Formula & Space group & Case & Functional & Remark & Result \\
\hline
cubic Mo & Im-3m & randomly distributed substitutional Sn on Mo sites, 12.0 defects per 100 lattice sites & PBEsol & - & rms displacement u$_{rms}$ of atoms from their lattice sites 0.08 Å; maximum principal strain across cells, referenced to the volume-matched perfect crystal, with an uncertainty of up to 2 percentage points 0.2 % \\
GaAs & - & v$_{\mathrm{As}}$–Zn$_{\mathrm{Ga}}$ complex, charge -1, spin 1/2, about Cs symmetry, nucleus: Zn with 3 As at 2.39 to 2.40 Å, part of the defect, 4.12 Å from the atom with the most spin & DD-PBE0 on HSE06 geometries & this charge is never the stable one & zinc-67 nuclear quadrupole coupling constant (NQCC) 52.7 MHz; integrated spin magnetization in the atom's Voronoi volume 0.005 electrons \\
SiO$_{2}$(101) (α-cristobalite, 4.9 single silanols/nm²) & - & reaction O-Hf(OiPr)3* → O-HfH(OiPr)2* + Me2C=O (β-hydride elimination; following O-H* + Hf(OiPr)4 → O-Hf(OiPr)3* + iPrOH; the grafted Hf is bonded to one O and one OH of the surface), cell area 1.63 nm² & r²SCAN+rVV10 & not checked against measurements & E$_{a}$ 1.67 eV; backward activation energy from the adsorbed product complex 0.01 eV; overall energy barrier including desorption (largest rise from any state to a subsequent one) 2.77 eV \\
gas-phase insertion Pt(MeCp)(CH3)3 + SiHCl → Pt(SiHClCH3)(MeCp)(CH3)2 & - & - & ωB97X-D3(BJ) & - & S(TS) − S(separated reactants) at 298 K and 1 bar on the singlet spin surface -198.4 J/(mol K); ZPVE term in the enthalpy barrier for the singlet channel with respect to infinitely separated reactants 10.4 kJ mol⁻¹ \\